Computed values

PbS [I4<sub>1</sub>/amd] by r²SCAN+rVV10 => formation energy per atom -0.65 eV/atom [lab value: PbS (Fm-3m): formation enthalpy = -100.4 kJ/mol (298 K)]
LuMgNi<sub>4</sub>Sn<sub>2</sub> [R-3m] by r2SCAN meta-GGA => formation energy per atom -0.34 eV/atom
PbB<sub>26</sub>O<sub>40</sub> [C2] by HSE06 hybrid DFT => formation energy per atom -2.42 eV/atom
HfOsIrSn [F-43m] by GGA-PBE => formation energy per atom -0.29 eV/atom
ordered AuIn<sub>0.5</sub>Ga<sub>0.5</sub> [P6<sub>3</sub>/mmc] by r2SCAN meta-GGA => formation energy per atom -0.17 eV/atom
LiMn<sub>4</sub>AsSe<sub>3</sub> [Cm] by r2SCAN meta-GGA => formation energy per atom -0.82 eV/atom
Co<sub>2</sub>As<sub>2</sub>O<sub>7</sub> [Cm] by r²SCAN+U => formation energy per atom -1.42 eV/atom
Ca<sub>2</sub>NF [Fd-3m] by r2SCAN meta-GGA => formation energy per atom -2.26 eV/atom